Computed values

Task: estimate the GAM result for CuMo6Pt [Pm-3, cubic].
Answer: transverse speed of sound in a polycrystal 3.235 km/s and elastic Debye temperature 433.0 K